Relaxed structures from a DFT study of these cases:
- an O vacancy with added H near the interface of Si4O5N2 on Si(001)
- an O vacancy near the interface of Si4O5N2 on Si(001)

They can include metastable forms and reference structures, such as a clean host or a free molecule. Learned potentials proposed many of the starting structures, and made any amorphous part.

A periodic cell (H7N22O53Si154, charge -1), relaxed in r2SCAN:
236
Lattice="11.5491 0 0 0 11.5491 0 -0.5436 -0.5228 28.8671" pbc="T T T"
O 10.958 7.44 0.181
O 0.421 11.387 0.317
O 3.335 11.365 0.325
Si 10.328 11.459 0.496
Si 2.22 3.631 0.623
Si 9.348 3.943 0.623
O 5.189 6.091 0.593
Si 4.612 7.604 0.627
Si 4.98 11.314 0.608
Si 5.245 3.363 0.851
Si 9.506 7.528 1.009
Si 2.309 7.643 0.993
Si 1.876 11.396 1.115
Si 9.582 1.841 1.799
O 5.59 8.135 1.821
Si 5.497 5.313 2.047
Si 1.802 5.583 2.003
Si 9.564 9.642 1.979
Si 5.505 1.512 2.128
Si 1.851 1.884 2.2
Si 9.385 5.606 2.264
Si 5.557 9.721 2.279
Si 1.838 9.463 2.369
Si 7.602 1.759 3.255
Si 11.371 1.888 3.397
Si 11.421 5.602 3.43
Si 7.397 5.665 3.441
Si 7.627 9.695 3.398
Si 3.653 5.602 3.494
Si 11.358 9.485 3.51
Si 3.704 1.761 3.611
Si 3.706 9.595 3.728
Si 7.502 3.682 4.728
Si 7.498 7.655 4.722
Si 11.373 -0.075 4.775
Si 7.588 -0.027 4.819
Si 11.384 3.728 4.846
Si 11.363 7.53 4.815
Si 3.701 3.716 4.9
Si 3.7 7.543 4.87
Si 3.642 -0.071 5.034
Si 9.411 7.547 6.138
Si 1.671 -0.106 6.243
Si 5.655 -0.109 6.21
Si 9.483 -0.095 6.186
Si 1.747 3.692 6.225
Si 5.643 3.684 6.205
Si 9.419 3.711 6.155
Si 1.738 7.548 6.185
Si 5.636 7.571 6.188
Si 5.641 5.631 7.546
Si 9.413 5.633 7.535
Si 1.702 9.481 7.53
Si 5.606 9.493 7.547
Si 9.439 9.486 7.508
Si 1.716 1.784 7.6
Si 5.617 1.772 7.583
Si 9.45 1.798 7.564
Si 1.738 5.633 7.567
Si 3.667 1.733 8.907
Si 7.526 1.745 8.933
Si 3.686 5.621 8.905
Si 7.524 5.616 8.943
Si 11.347 5.62 8.919
Si 3.637 9.483 8.864
Si 7.526 9.479 8.903
Si 11.35 9.474 8.899
Si 11.357 1.766 8.95
Si 3.663 3.654 10.236
Si 3.641 7.578 10.246
Si -0.19 -0.18 10.306
Si 7.505 -0.178 10.314
Si -0.189 3.677 10.284
Si 7.503 3.661 10.268
Si -0.189 7.57 10.267
Si 7.513 7.565 10.274
Si 3.639 11.358 10.275
Si 1.758 3.618 11.618
Si 5.564 3.642 11.605
Si 9.42 3.607 11.605
Si 5.559 7.623 11.604
Si 9.444 7.574 11.622
Si 5.539 -0.202 11.652
Si 9.437 -0.193 11.675
Si 1.729 7.525 11.651
Si 1.745 11.334 11.682
Si 5.491 5.642 12.823
Si 9.457 5.574 12.829
Si 1.734 5.538 12.946
Si 1.728 1.71 13.042
Si 5.519 1.716 12.997
Si 9.422 1.718 13.044
Si 1.772 9.417 13.086
Si 5.583 9.48 13.109
Si 9.422 9.453 13.074
Si 7.47 5.701 14.002
Si -0.232 5.366 14.228
Si 7.438 1.667 14.341
Si 3.66 5.61 14.306
Si -0.196 1.64 14.42
Si 3.64 1.746 14.439
Si -0.188 9.358 14.412
Si 3.681 9.402 14.535
Si 7.522 9.569 14.511
Si 7.295 3.788 15.255
Si -0.174 7.277 15.518
Si 7.451 7.461 15.544
Si 3.57 3.738 15.745
Si -0.206 -0.287 15.813
Si 3.688 -0.164 15.835
Si -0.289 3.53 15.815
Si 3.682 7.403 15.875
Si 7.567 -0.048 16.027
Si 9.029 3.722 16.723
Si 9.393 6.909 16.68
Si 5.595 4.359 16.776
Si 5.727 6.707 16.939
Si 1.629 6.798 16.938
Si 1.709 0.074 17.079
H 1.698 1.572 17.095
Si 1.66 4.282 17.08
Si 5.538 -0.102 17.325
Si 9.613 -0.074 17.434
N 9.24 5.279 17.396
O 8.258 2.613 17.735
O 1.336 7.766 18.238
O 5.328 10.047 18.217
O 6.033 3.871 18.316
N 9.609 7.516 18.274
O 9.27 10.128 18.263
N 5.607 1.267 18.454
O 6.225 6.828 18.5
O 10.188 0.953 18.604
Si 6.869 2.507 18.605
O 1.918 3.589 18.552
Si 9.636 5.93 18.918
Si 9.211 8.835 19.219
Si 1.806 -0.172 19.437
O 11.085 5.429 19.452
O 3.414 8.574 19.546
Si 4.402 9.867 19.57
N 3.526 -0.187 19.656
Si 1.808 8.274 19.699
Si 4.5 1.245 19.833
Si 7.074 6.969 19.883
N 7.668 8.6 19.919
N 1.005 1.36 19.981
Si 1.864 2.926 20.047
Si 10.839 1.134 20.112
O 7.398 2.275 20.105
N 8.457 5.87 20.136
N 1.172 9.86 20.11
O 10.26 8.837 20.444
N 3.438 2.45 20.588
O 1.381 6.989 20.673
O 7.532 -0.343 20.76
Si 0.415 5.633 20.816
O 5.376 9.664 20.842
O 10.137 2.334 20.946
H 6.095 6.739 20.946
O 10.599 -0.214 20.969
O 1.248 4.195 20.956
Si 6.991 9.699 21.028
Si -0.241 9.882 21.124
Si 7.047 1.144 21.24
N 5.366 1.135 21.36
Si 9.021 5.599 21.748
N 10.753 5.86 22.045
Si 3.892 1.601 22.131
H 2.946 0.489 22.22
O 8.682 4.09 22.229
Si 9.281 2.588 22.322
O 7.993 1.595 22.472
O 7.382 9.239 22.542
H -0.034 9.352 22.452
O 8.094 6.648 22.568
Si 7.266 7.816 23.312
O 5.676 7.463 23.364
O 10.22 2.381 23.606
O 4.012 2.159 23.657
Si 10.996 6.181 23.738
H 1.181 4.625 23.858
Si 1.104 -0.293 24.093
O 10.848 7.747 24.142
N 0.9 5.477 24.327
O 3.294 8.19 24.295
H 7.162 4.395 24.42
O 9.669 5.552 24.455
O 2.674 0.039 24.64
Si 4.746 7.589 24.685
N 7.872 7.804 24.913
Si 3.695 1.199 24.991
N 0.928 9.634 24.998
O 0.238 0.784 25.106
Si 10.54 1.773 25.083
N 7.169 5.023 25.21
Si 8.447 6.156 25.331
Si 11.006 8.886 25.313
O 4.659 6.113 25.399
O 9.822 9.994 25.377
O 5.089 0.518 25.47
Si 2.224 8.667 25.452
O 9.225 1.011 25.667
N 5.426 8.701 25.81
O 10.797 3.057 26.035
Si 1.406 5.683 25.974
Si 7.106 8.912 26.023
N 7.325 10.629 26.032
O 1.83 7.224 26.126
Si 8.961 -0.475 26.233
O 3.12 2.146 26.167
Si 5.796 5.24 26.195
O 2.559 4.656 26.477
O 2.996 9.469 26.623
Si 6.025 0.024 26.695
O 10.939 8.102 26.747
N 5.177 3.779 26.852
N 8.95 6.274 26.95
Si 3.472 3.446 27.061
N 0.076 5.426 27.051
Si 4.48 9.189 27.143
O 6.592 1.363 27.428
Si -0.377 3.804 27.396
O 6.356 6.137 27.44
Si 10.531 6.691 27.433
O 7.505 8.476 27.548
O 9.272 11.018 27.834
Si 7.693 6.898 27.946
N 5.137 10.618 27.875
Si 6.158 2.844 27.968
O 0.787 2.951 28.131
O 4.4 7.978 28.208
O 7.527 3.548 28.475
O 10.024 3.811 28.516
H 1.266 7.382 28.501
N 3.242 3.089 28.765

A periodic cell (H7N22O53Si154, net moment 1 μB), relaxed in r2SCAN:
236
Lattice="11.5491 0 0 0 11.5491 0 -0.5436 -0.5228 28.8671" pbc="T T T"
O 10.949 7.432 0.167
O 3.328 11.346 0.318
O 0.421 11.37 0.308
Si 10.328 11.443 0.5
Si 2.216 3.607 0.63
Si 9.339 3.919 0.626
O 5.178 6.07 0.589
Si 4.598 7.582 0.633
Si 4.971 11.296 0.621
Si 5.24 3.343 0.855
Si 9.503 7.511 1.015
Si 2.297 7.624 1.003
Si 1.873 11.378 1.12
Si 9.576 1.822 1.802
O 5.588 8.119 1.812
Si 5.492 5.297 2.047
Si 1.796 5.561 2.007
Si 9.559 9.626 1.98
Si 5.5 1.495 2.134
Si 1.847 1.864 2.206
Si 9.385 5.586 2.263
Si 5.551 9.701 2.284
Si 1.832 9.447 2.375
Si 7.597 1.742 3.26
Si 11.365 1.873 3.4
Si 7.394 5.649 3.438
Si 11.417 5.584 3.434
Si 7.621 9.68 3.401
Si 3.65 5.583 3.497
Si 11.352 9.471 3.514
Si 3.698 1.745 3.617
Si 3.701 9.578 3.733
Si 7.497 3.668 4.729
Si 7.493 7.639 4.722
Si 7.582 -0.042 4.822
Si 11.379 3.712 4.85
Si 11.357 7.515 4.815
Si 11.366 11.461 4.776
Si 3.697 3.701 4.904
Si 3.695 7.525 4.872
Si 3.638 -0.087 5.037
Si 9.406 7.534 6.139
Si 9.477 -0.107 6.188
Si 1.742 3.68 6.227
Si 5.638 3.672 6.208
Si 9.413 3.699 6.157
Si 1.732 7.535 6.184
Si 5.63 7.557 6.189
Si 1.664 11.431 6.243
Si 5.65 11.428 6.214
Si 5.635 5.619 7.549
Si 9.408 5.622 7.536
Si 1.695 9.47 7.528
Si 5.6 9.48 7.548
Si 9.434 9.475 7.507
Si 1.71 1.772 7.6
Si 5.612 1.762 7.587
Si 9.444 1.787 7.565
Si 1.731 5.622 7.567
Si 3.659 1.725 8.906
Si 7.522 1.737 8.935
Si 3.677 5.612 8.905
Si 7.52 5.607 8.944
Si 11.342 5.611 8.919
Si 3.629 9.474 8.861
Si 7.522 9.469 8.902
Si 11.344 9.464 8.898
Si 11.352 1.756 8.951
Si 3.65 3.646 10.236
Si 3.632 7.572 10.244
Si 7.501 -0.187 10.313
Si -0.194 3.669 10.285
Si 7.5 3.654 10.27
Si -0.194 7.562 10.266
Si 7.509 7.557 10.272
Si 3.63 11.35 10.272
Si 11.353 11.36 10.305
Si 5.532 -0.206 11.645
Si 1.748 3.608 11.625
Si 5.555 3.639 11.597
Si 9.418 3.603 11.608
Si 5.553 7.62 11.595
Si 9.44 7.568 11.621
Si 9.432 -0.199 11.674
Si 1.721 7.52 11.652
Si 1.737 11.327 11.682
Si 5.481 5.639 12.812
Si 9.455 5.571 12.833
Si 1.728 5.534 12.946
Si 5.51 1.714 12.984
Si 9.418 1.712 13.044
Si 1.716 1.697 13.05
Si 1.763 9.414 13.089
Si 9.417 9.448 13.071
Si 5.577 9.476 13.099
Si 7.458 5.7 13.99
Si -0.233 5.368 14.236
Si 7.427 1.675 14.325
Si 3.656 5.61 14.3
Si -0.21 1.624 14.436
Si 3.638 1.742 14.432
Si -0.198 9.353 14.416
Si 3.679 9.398 14.527
Si 7.514 9.57 14.501
Si 7.288 3.792 15.248
Si -0.179 7.281 15.533
Si 7.428 7.461 15.529
Si 3.571 3.736 15.733
Si 3.7 -0.17 15.825
Si -0.288 3.528 15.816
Si -0.231 11.24 15.843
Si 3.673 7.404 15.871
Si 7.559 -0.036 16.003
Si 9.029 3.729 16.707
Si 9.368 6.908 16.657
Si 5.588 4.357 16.773
Si 5.713 6.702 16.934
Si 1.714 0.067 17.049
Si 1.628 6.806 16.951
H 1.697 1.567 17.09
Si 1.667 4.294 17.064
Si 5.549 -0.104 17.319
Si 9.565 -0.068 17.447
N 9.236 5.285 17.388
O 8.248 2.631 17.721
O 5.364 10.055 18.239
O 6.025 3.877 18.32
N 9.551 7.531 18.256
O 1.365 7.75 18.284
O 9.068 10.169 18.294
N 5.615 1.272 18.443
O 1.953 3.624 18.544
O 6.212 6.816 18.5
O 10.103 1.005 18.608
Si 6.87 2.516 18.594
Si 9.624 5.94 18.904
Si 9.076 8.821 19.188
Si 1.825 -0.16 19.383
O 11.089 5.473 19.437
N 3.539 -0.18 19.645
O 3.484 8.542 19.556
Si 4.423 9.874 19.578
Si 1.89 8.223 19.741
Si 4.513 1.249 19.815
N 1.017 1.399 19.947
Si 7.03 6.914 19.899
Si 1.887 2.949 20.026
N 7.604 8.553 19.98
Si 10.842 1.215 20.07
O 7.407 2.265 20.093
N 8.453 5.856 20.132
N 1.305 9.816 20.195
Si -0.352 10.147 20.18
O 10.212 8.9 20.388
N 3.455 2.46 20.579
O 1.433 6.949 20.705
O 7.536 -0.362 20.777
Si 0.422 5.628 20.803
O 10.154 2.407 20.931
O 1.247 4.192 20.95
O 5.355 9.697 20.887
O 10.629 -0.126 21.008
H 6.058 6.632 20.954
Si 6.966 9.696 21.071
Si 7.055 1.136 21.227
N 5.372 1.133 21.353
Si 9.02 5.603 21.741
N 10.754 5.855 22.03
Si 3.905 1.615 22.107
H 2.94 0.516 22.207
Si 9.277 2.608 22.301
O 8.671 4.107 22.261
O 8.008 1.597 22.453
O 8.104 6.662 22.562
O 7.365 9.251 22.585
H 0.849 -0.408 22.936
Si 7.271 7.812 23.325
O 5.682 7.442 23.372
O 4.027 2.145 23.649
O 10.225 2.366 23.583
Si 11.004 6.199 23.711
H 1.263 4.715 23.79
O 10.88 7.795 24.042
N 0.9 5.495 24.323
O 3.283 8.149 24.308
Si 1.137 -0.38 24.373
H 7.137 4.421 24.373
O 9.693 5.595 24.47
O 2.678 0.051 24.61
Si 4.75 7.557 24.689
N 7.882 7.795 24.924
O 0.191 0.752 25.049
Si 3.729 1.21 24.986
Si 10.495 1.775 25.064
N 0.931 9.598 25.05
N 7.168 5.006 25.196
Si 8.44 6.141 25.34
Si 10.964 8.85 25.285
O 4.653 6.08 25.392
O 9.84 10.009 25.358
O 5.083 0.477 25.465
Si 2.242 8.603 25.488
O 9.208 0.993 25.654
N 5.419 8.675 25.814
O 10.818 3.017 26.028
Si 1.393 5.649 25.977
Si 7.099 8.885 26.036
N 7.321 10.602 26.037
O 3.111 2.119 26.16
Si 5.794 5.21 26.19
O 1.818 7.193 26.165
Si 8.949 11.058 26.237
O 2.55 4.621 26.459
O 3 9.461 26.618
Si 6.022 -0.003 26.706
O 10.906 8.038 26.686
N 5.171 3.748 26.841
N 0.062 5.389 27.044
N 8.927 6.232 26.961
Si 3.468 3.423 27.067
Si 4.484 9.166 27.156
O 6.586 1.343 27.417
Si -0.378 3.767 27.403
O 6.342 6.111 27.434
Si 10.508 6.645 27.429
O 7.495 8.446 27.556
O 9.284 11.003 27.825
N 5.134 10.596 27.88
Si 6.152 2.822 27.973
Si 7.676 6.865 27.962
O 0.79 2.918 28.128
O 4.378 7.947 28.201
O 7.522 3.527 28.47
O 10.013 3.768 28.502
H 1.253 7.359 28.51
N 3.237 3.066 28.762

A periodic cell (H7N22O53Si154, charge -1), relaxed in r2SCAN:
236
Lattice="11.5491 0 0 0 11.5491 0 -0.5436 -0.5228 28.8671" pbc="T T T"
O 10.969 7.371 0.171
O 3.355 11.344 0.32
O 0.413 11.362 0.341
Si 10.327 11.449 0.516
Si 9.366 3.904 0.594
O 5.217 6.079 0.601
Si 4.63 7.589 0.638
Si 4.996 11.299 0.613
Si 2.231 3.625 0.662
Si 5.245 3.345 0.871
Si 9.523 7.506 1.008
Si 2.324 7.628 0.991
Si 1.888 11.387 1.096
Si 9.587 1.826 1.812
O 5.591 8.12 1.844
Si 1.824 5.579 2.024
Si 9.578 9.622 1.979
Si 5.514 1.493 2.14
Si 5.522 5.3 2.055
Si 1.867 1.862 2.209
Si 9.428 5.574 2.241
Si 5.574 9.712 2.286
Si 1.856 9.457 2.36
Si 7.611 1.749 3.262
Si 11.384 1.877 3.4
Si 7.435 5.641 3.427
Si 11.442 5.597 3.439
Si 7.645 9.675 3.4
Si 3.679 5.595 3.504
Si 11.377 9.477 3.507
Si 3.713 1.746 3.623
Si 3.717 9.59 3.729
Si 7.514 3.672 4.732
Si 7.52 7.635 4.717
Si 11.384 -0.084 4.776
Si 7.601 -0.042 4.819
Si 11.398 3.72 4.849
Si 11.377 7.527 4.819
Si 3.713 3.708 4.905
Si 3.716 7.54 4.873
Si 3.652 -0.083 5.044
Si 9.425 7.542 6.141
Si 1.679 -0.111 6.249
Si 9.494 -0.102 6.187
Si 1.759 3.689 6.229
Si 5.654 3.68 6.209
Si 9.431 3.705 6.156
Si 1.752 7.544 6.188
Si 5.653 7.562 6.186
Si 5.668 11.431 6.213
Si 5.647 5.627 7.548
Si 9.424 5.629 7.535
Si 1.711 9.477 7.534
Si 5.618 9.485 7.546
Si 9.447 9.483 7.509
Si 1.724 1.781 7.602
Si 5.627 1.767 7.583
Si 9.459 1.793 7.563
Si 1.746 5.63 7.57
Si 3.676 1.735 8.907
Si 7.534 1.746 8.933
Si 3.694 5.622 8.909
Si 7.532 5.617 8.942
Si 11.354 5.62 8.92
Si 3.647 9.482 8.865
Si 7.535 9.479 8.905
Si 11.356 9.474 8.9
Si 11.364 1.766 8.951
Si 3.669 3.656 10.24
Si 3.646 7.579 10.249
Si -0.187 -0.177 10.306
Si 7.51 -0.176 10.314
Si -0.185 3.679 10.286
Si 7.508 3.663 10.265
Si -0.187 7.571 10.268
Si 7.518 7.566 10.274
Si 3.644 11.361 10.274
Si 1.76 3.623 11.619
Si 5.572 3.649 11.607
Si 9.421 3.613 11.605
Si 1.73 7.531 11.649
Si 5.565 7.63 11.604
Si 9.447 7.579 11.623
Si 1.747 -0.206 11.679
Si 5.544 -0.194 11.651
Si 9.44 -0.185 11.675
Si 9.456 5.579 12.829
Si 5.497 5.651 12.825
Si 1.732 5.546 12.944
Si 1.725 1.718 13.043
Si 5.524 1.723 12.998
Si 9.418 1.726 13.044
Si 1.772 9.426 13.079
Si 5.584 9.49 13.106
Si 9.42 9.462 13.072
Si 7.474 5.714 14.01
Si -0.235 5.375 14.229
Si 3.659 5.624 14.299
Si -0.204 1.656 14.422
Si 7.439 1.678 14.35
Si 3.64 1.76 14.432
Si -0.187 9.369 14.403
Si 3.678 9.415 14.528
Si 7.521 9.583 14.511
Si 7.287 3.802 15.262
Si -0.173 7.292 15.511
Si 7.454 7.481 15.549
Si 3.563 3.753 15.736
Si -0.221 -0.278 15.805
Si 3.685 -0.149 15.824
Si 11.249 3.545 15.824
Si 3.679 7.418 15.867
Si 7.56 -0.04 16.037
Si 9.015 3.751 16.734
Si 9.401 6.951 16.688
Si 5.579 4.381 16.772
Si 5.721 6.728 16.932
Si 1.629 6.809 16.925
Si 1.699 0.105 17.05
H 1.685 1.602 17.072
Si 1.658 4.298 17.073
Si 5.523 -0.086 17.325
Si 9.609 -0.063 17.436
N 9.232 5.317 17.392
O 8.237 2.656 17.761
O 1.326 7.778 18.225
O 5.308 10.064 18.219
O 5.997 3.894 18.319
N 9.637 7.551 18.291
O 9.316 10.164 18.327
N 5.582 1.284 18.457
O 1.933 3.611 18.549
O 6.212 6.86 18.497
O 10.176 1.007 18.575
Si 6.838 2.534 18.609
Si 9.636 5.956 18.912
Si 9.222 8.854 19.255
Si 1.781 -0.143 19.396
O 11.079 5.435 19.443
O 3.388 8.595 19.553
Si 4.38 9.883 19.568
N 3.497 -0.175 19.651
Si 1.782 8.295 19.683
Si 4.475 1.252 19.835
Si 7.063 6.993 19.875
N 7.664 8.623 19.923
N 0.984 1.393 19.969
Si 1.857 2.95 20.041
Si 10.813 1.194 20.081
O 7.34 2.299 20.118
N 8.45 5.902 20.12
N 1.133 9.889 20.068
O 10.236 8.855 20.53
N 3.415 2.449 20.605
O 1.351 7.02 20.668
O 7.509 -0.325 20.757
Si 0.404 5.648 20.807
O 5.359 9.672 20.836
O 10.585 -0.152 20.948
O 10.095 2.381 20.923
H 6.09 6.758 20.942
O 1.245 4.218 20.951
Si 6.973 9.716 21.029
Si -0.259 9.946 21.103
Si 7.002 1.152 21.242
N 5.322 1.108 21.37
Si 9.007 5.632 21.73
N 10.741 5.861 22.033
Si 3.848 1.578 22.137
H 2.879 0.481 22.247
O 8.607 4.135 22.192
Si 9.213 2.64 22.286
O 7.951 1.62 22.464
O 7.36 9.269 22.548
H 0.057 9.661 22.496
O 8.107 6.695 22.552
Si 7.272 7.841 23.314
O 5.689 7.457 23.368
O 10.121 2.498 23.592
O 3.994 2.118 23.666
Si 11.004 6.184 23.722
H 1.117 4.566 23.853
O 10.921 7.765 24.1
N 0.898 5.447 24.302
O 3.299 8.151 24.296
H 7.127 4.435 24.377
O 9.673 5.582 24.449
O 0.138 0.682 24.561
Si 4.761 7.573 24.69
O 2.624 0.067 24.758
N 7.893 7.814 24.91
Si 3.718 1.195 25.025
Si 10.55 1.738 24.958
N 0.945 9.609 25.098
N 7.165 5.024 25.196
Si 8.441 6.156 25.329
Si 11.01 8.849 25.328
O 4.662 6.1 25.403
O 9.842 9.969 25.421
O 5.119 0.504 25.457
Si 2.237 8.593 25.465
Si 1.169 -0.194 25.601
O 9.284 0.996 25.663
N 5.446 8.692 25.809
O 11.023 2.917 25.963
Si 1.391 5.625 25.957
Si 7.127 8.912 26.027
N 7.348 10.63 26.035
O 1.823 7.16 26.121
O 3.171 2.144 26.204
Si 5.802 5.234 26.201
Si 8.985 11.071 26.253
O 2.557 4.623 26.474
O 3.017 9.398 26.631
Si 6.045 0.019 26.699
O 10.92 8.015 26.726
N 5.186 3.783 26.873
N 0.055 5.346 27.019
N 8.931 6.234 26.95
Si 3.487 3.449 27.095
Si 4.511 9.168 27.153
Si -0.348 3.705 27.349
O 6.606 1.366 27.425
O 6.354 6.142 27.437
Si 10.521 6.612 27.425
O 7.526 8.467 27.547
N 5.15 10.611 27.87
O 9.261 11.029 27.857
Si 6.15 2.834 27.989
Si 7.696 6.887 27.952
O 0.792 2.931 28.185
O 4.444 7.967 28.227
O 9.954 3.654 28.349
O 7.486 3.561 28.537
H 1.272 7.345 28.497
N 3.246 3.099 28.792

A periodic cell (H7N22O53Si154, net moment 1 μB), relaxed in r2SCAN:
236
Lattice="11.5491 0 0 0 11.5491 0 -0.5436 -0.5228 28.8671" pbc="T T T"
O 10.957 7.397 0.154
O 3.331 11.347 0.318
O 0.423 11.373 0.326
Si 10.33 11.449 0.516
Si 9.353 3.908 0.603
O 5.19 6.076 0.59
Si 4.608 7.587 0.631
Si 4.975 11.301 0.619
Si 2.222 3.619 0.66
Si 5.239 3.346 0.87
Si 9.516 7.508 1.006
Si 2.306 7.627 0.999
Si 1.879 11.383 1.129
Si 9.583 1.827 1.81
O 5.595 8.124 1.811
Si 5.507 5.304 2.049
Si 1.81 5.573 2.023
Si 9.573 9.622 1.98
Si 5.504 1.495 2.14
Si 1.858 1.866 2.222
Si 9.416 5.579 2.244
Si 5.562 9.707 2.282
Si 1.843 9.448 2.377
Si 7.604 1.744 3.264
Si 11.373 1.877 3.408
Si 7.421 5.645 3.425
Si 11.431 5.591 3.442
Si 7.634 9.679 3.398
Si 3.668 5.591 3.503
Si 11.363 9.475 3.518
Si 3.709 1.747 3.629
Si 3.712 9.582 3.733
Si 7.507 3.672 4.729
Si 7.509 7.636 4.715
Si 11.374 -0.085 4.782
Si 7.592 -0.043 4.822
Si 11.367 7.521 4.822
Si 3.707 3.708 4.909
Si 11.388 3.719 4.856
Si 3.707 7.533 4.876
Si 3.647 -0.087 5.044
Si 9.414 7.54 6.141
Si 1.673 -0.114 6.249
Si 9.485 -0.103 6.191
Si 1.752 3.686 6.232
Si 5.649 3.678 6.209
Si 9.42 3.704 6.159
Si 1.743 7.541 6.189
Si 5.646 7.56 6.186
Si 5.66 11.43 6.216
Si 5.644 5.625 7.549
Si 9.414 5.628 7.538
Si 1.703 9.475 7.534
Si 5.611 9.482 7.548
Si 9.439 9.48 7.511
Si 1.719 1.778 7.604
Si 5.621 1.766 7.585
Si 9.45 1.792 7.566
Si 1.74 5.627 7.573
Si 3.67 1.733 8.909
Si 7.527 1.743 8.936
Si 3.689 5.618 8.908
Si 7.525 5.614 8.946
Si 11.346 5.618 8.921
Si 3.64 9.479 8.865
Si 7.528 9.475 8.907
Si 11.349 9.471 8.901
Si 11.358 1.764 8.951
Si 3.664 3.654 10.24
Si 3.641 7.577 10.248
Si -0.192 -0.181 10.306
Si 7.504 -0.179 10.315
Si -0.192 3.676 10.286
Si 7.502 3.66 10.269
Si -0.192 7.568 10.268
Si 7.512 7.564 10.276
Si 3.639 11.358 10.274
Si 1.754 3.621 11.619
Si 5.566 3.645 11.61
Si 9.416 3.609 11.606
Si 1.726 7.527 11.649
Si 5.559 7.626 11.605
Si 9.442 7.576 11.623
Si 1.743 -0.209 11.678
Si 5.538 -0.198 11.652
Si 9.435 -0.189 11.675
Si 5.492 5.648 12.826
Si 9.451 5.576 12.83
Si 1.728 5.543 12.944
Si 1.72 1.715 13.042
Si 5.519 1.718 12.999
Si 9.415 1.722 13.045
Si 1.769 9.423 13.079
Si 5.579 9.486 13.106
Si 9.417 9.458 13.072
Si 7.469 5.71 14.01
Si -0.24 5.373 14.228
Si 7.435 1.672 14.35
Si 3.655 5.619 14.3
Si -0.207 1.651 14.421
Si 3.635 1.756 14.432
Si -0.191 9.365 14.402
Si 3.675 9.41 14.528
Si 7.517 9.577 14.508
Si 7.283 3.796 15.259
Si -0.177 7.289 15.511
Si 7.45 7.477 15.55
Si 3.56 3.748 15.737
Si -0.222 -0.283 15.805
Si 3.683 -0.155 15.825
Si 11.246 3.542 15.819
Si 3.676 7.414 15.866
Si 7.559 -0.048 16.036
Si 9.014 3.746 16.729
Si 9.397 6.947 16.687
Si 5.577 4.375 16.772
Si 5.716 6.723 16.931
Si 1.625 6.807 16.925
Si 1.698 0.097 17.052
H 1.684 1.595 17.081
Si 1.652 4.294 17.069
Si 5.524 -0.095 17.322
Si 9.609 -0.071 17.438
N 9.227 5.312 17.39
O 8.241 2.648 17.757
O 1.323 7.773 18.228
O 5.305 10.058 18.222
O 5.999 3.888 18.318
N 9.634 7.544 18.294
O 9.319 10.158 18.335
N 5.587 1.277 18.455
O 1.919 3.609 18.548
O 6.203 6.854 18.498
O 10.178 0.997 18.578
Si 6.842 2.53 18.605
Si 9.63 5.947 18.909
Si 9.218 8.846 19.257
Si 1.782 -0.147 19.399
O 11.073 5.423 19.441
O 3.387 8.589 19.561
Si 4.378 9.878 19.57
N 3.497 -0.178 19.658
Si 1.782 8.284 19.686
Si 4.478 1.248 19.825
Si 7.056 6.987 19.873
N 7.66 8.616 19.925
N 0.986 1.386 19.978
Si 1.854 2.947 20.036
Si 10.815 1.186 20.082
O 7.347 2.296 20.116
N 8.444 5.894 20.121
N 1.132 9.881 20.077
O 10.232 8.841 20.539
N 3.419 2.455 20.592
O 1.353 7.007 20.669
O 7.508 -0.329 20.757
Si 0.403 5.638 20.797
O 5.356 9.67 20.841
O 10.101 2.378 20.923
H 6.089 6.752 20.946
O 10.577 -0.16 20.958
O 1.243 4.21 20.955
Si 6.97 9.713 21.025
Si -0.262 9.934 21.12
Si 7.005 1.149 21.235
N 5.325 1.113 21.366
Si 9.003 5.626 21.725
N 10.739 5.854 22.027
Si 3.857 1.603 22.119
H 2.878 0.516 22.249
O 8.616 4.131 22.209
Si 9.213 2.633 22.277
O 7.952 1.615 22.463
O 7.359 9.267 22.548
O 8.11 6.685 22.563
Si 7.271 7.839 23.308
O 5.686 7.453 23.367
O 10.135 2.468 23.582
O 4.01 2.146 23.655
Si 11.003 6.196 23.703
H 1.214 4.663 23.789
O 10.92 7.795 24.043
H 7.11 4.459 24.35
N 0.898 5.476 24.304
O 3.284 8.133 24.296
O 9.688 5.607 24.466
O 2.655 0.086 24.699
O 0.113 0.68 24.657
Si 4.756 7.56 24.683
N 7.888 7.819 24.91
Si 3.748 1.232 25.006
Si 10.504 1.759 24.978
N 0.939 9.602 25.094
N 7.161 5.021 25.188
Si 8.433 6.158 25.327
Si 10.975 8.845 25.29
Si 1.221 -0.265 25.383
O 4.653 6.088 25.394
O 9.852 10.003 25.401
O 5.115 0.507 25.458
Si 2.242 8.569 25.473
O 9.25 0.998 25.665
N 5.425 8.686 25.805
O 10.992 2.917 25.984
Si 1.384 5.624 25.96
Si 7.106 8.899 26.029
N 7.331 10.618 26.041
O 3.138 2.132 26.191
Si 5.795 5.223 26.194
O 1.816 7.165 26.15
Si 8.959 11.068 26.252
O 2.547 4.616 26.465
O 3.003 9.437 26.603
Si 6.034 0.014 26.709
O 10.902 8.006 26.677
H 1.199 0.058 26.814
N 5.176 3.765 26.857
N 0.047 5.35 27.018
N 8.915 6.231 26.951
Si 3.476 3.442 27.092
Si 4.493 9.171 27.149
O 6.597 1.357 27.43
Si -0.356 3.715 27.366
O 6.339 6.128 27.434
Si 10.504 6.614 27.414
O 7.5 8.456 27.55
O 9.285 11.023 27.842
N 5.129 10.61 27.869
Si 6.145 2.831 27.989
Si 7.678 6.875 27.957
O 0.789 2.915 28.172
O 4.388 7.958 28.201
O 9.961 3.677 28.38
O 7.489 3.554 28.517
H 1.254 7.351 28.507
N 3.237 3.085 28.784
